Al substituting for Ge in La2Rh3Ge in P63/mmc (1 in 6) was studied in HSE06, where its density of states within about 0.4 eV of the Fermi level equals 0.481 states/eV per atom.

Sb substituting for Nb in Zr3Ti2NbN6 in P3m1 (1 in 4) was studied in PBEsol, where its density of states within about 0.4 eV of the Fermi level equals 0.370 states/eV per atom.

Within vdW-DF3-opt1, neutral nitrogen in an interstitial position (Nᵢ) in hexagonal hafnium titanium carbide HfTi₃C₂ in P6₃/mmc, no. 194 (48-atom cell) is found to have a density of states within about 0.4 eV of the Fermi level of 0.597 states/eV per atom.

Germanium incorporated on the selenium sublattice (Ge_Se) in tetragonal palladium monoselenide (PdSe) in P4₂/m, no. 84 (1 in 16) was studied in PBEsol, where its density of states within about 0.4 eV of the Fermi level equals 0.320 states/eV per atom.

Within PBEsol, niobium incorporated on the titanium sublattice (Nb_Ti) in cubic Ti-V compound TiV₂ in Fd3̄m, no. 227 (1 in 8) is found to have a density of states within about 0.4 eV of the Fermi level of 1.969 states/eV per atom.

Palladium incorporated on the cobalt sublattice (Pd_Co) in cubic V-Ir-Co-Ga compound VIrCoGa in F4̄3m, no. 216 (1 in 8) was studied in PBEsol, where its density of states within about 0.4 eV of the Fermi level equals 0.713 states/eV per atom, its spin polarisation near the Fermi level equals 44.43 %, its net spin moment of the cell equals 16.62 μB and its largest spin moment on one atom equals 1.395 μB.

Hf substituting for Mo in D019 MoCo3 in P63/mmc (1 in 6) was studied in LDA, where its density of states within about 0.4 eV of the Fermi level equals 1.013 states/eV per atom, its net spin moment of the cell equals 0.006 μB and its largest spin moment on one atom equals 0.001 μB.

Within rev-vdW-DF2, Hf6GaBi2 in P-62m is found to have a density of states within about 0.4 eV of the Fermi level of 0.412 states/eV per atom.

Within MS2, cubic Pd-Al compound PdAl in P2₁3, no. 198 is found to have a density of states within about 0.4 eV of the Fermi level of 0.272 states/eV per atom.

Within r2SCAN, a neutral vacancy on the germanium sublattice (V_Ge) in rhombohedral copper germanide Cu₅Ge in R32, no. 155 (24-atom cell) is found to have a density of states within about 0.4 eV of the Fermi level of 0.290 states/eV per atom.

hexagonal barium rhodium germanide BaRh₃Ge₂ in P6/mmm, no. 191 was studied in vdW-DF3-opt1, where its density of states within about 0.4 eV of the Fermi level equals 0.364 states/eV per atom.

Yb2CoNi3Si4 in C222 was studied in r2SCAN (remark: 4f moments left out), where its density of states within about 0.4 eV of the Fermi level equals 0.511 states/eV per atom, its spin polarisation near the Fermi level equals 3.94 % and its largest spin moment on one atom equals 0.964 μB.

Within HSE06, selenium incorporated on the sulfur sublattice (Se_S) in orthorhombic yttrium indium sulfide Y₃InS in Cmcm, no. 63 (1 in 6) is found to have a density of states within about 0.4 eV of the Fermi level of 0.591 states/eV per atom.

A neutral vacancy on the tantalum sublattice (V_Ta) (next to 8 Ta) in tetragonal Ti-Ta compound Ti₂Ta₅ in I4/mmm, no. 139 (35-atom cell) was studied in r2SCAN, where its density of states within about 0.4 eV of the Fermi level equals 1.345 states/eV per atom.

Arsenic incorporated on the germanium sublattice (As_Ge) in hexagonal magnesium palladium aluminum germanide Mg₃PdAl₃Ge₂ in P6̄2m, no. 189 (8.33% As) was studied in HISS, where its density of states within about 0.4 eV of the Fermi level equals 0.158 states/eV per atom.

Within r2SCAN, carbon incorporated on the boron sublattice (C_B) in orthorhombic iron nickel boride FeNiB in Pnma, no. 62 (1 in 8) is found to have a density of states within about 0.4 eV of the Fermi level of 0.422 states/eV per atom, a spin polarisation near the Fermi level of -50.56 %, a net spin moment of the cell of 22.02 μB and a largest spin moment on one atom of 2.714 μB.

Within LDA, rhombohedral potassium platinum phosphide K₄PtP₂ in R3̄m, no. 166 is found to have a density of states within about 0.4 eV of the Fermi level of 0.645 states/eV per atom.

Tl substituting for Al in Zr3In2Al in P4/mmm (1 in 4) was studied in HSE03, where its density of states within about 0.4 eV of the Fermi level equals 0.540 states/eV per atom.

Within PBEsol, orthorhombic zirconium copper germanide Zr₂CuGe₄ in Cmcm, no. 63 is found to have a density of states within about 0.4 eV of the Fermi level of 0.300 states/eV per atom.

Within HSE03, orthorhombic scandium aluminum oxide Sc₃AlO in Pmmm, no. 47 is found to have a density of states within about 0.4 eV of the Fermi level of 0.447 states/eV per atom.

Beryllium incorporated on the silicon sublattice (Be_Si) in β1-trinickel silicide (1 in 8) was studied in r²SCAN+rVV10, where its density of states within about 0.4 eV of the Fermi level equals 0.701 states/eV per atom.

V2MoMn in Fm-3m was studied in r2SCAN, where its density of states within about 0.4 eV of the Fermi level equals 0.602 states/eV per atom.

Molybdenum incorporated on the tungsten sublattice (Mo_W) in orthorhombic tungsten hemicarbide (1 in 16) was studied in r2SCAN, where its density of states within about 0.4 eV of the Fermi level equals 0.465 states/eV per atom.

Within r²SCAN+D3(BJ)-ATM, Mg6Pd5Sn in Immm is found to have a density of states within about 0.4 eV of the Fermi level of 0.313 states/eV per atom.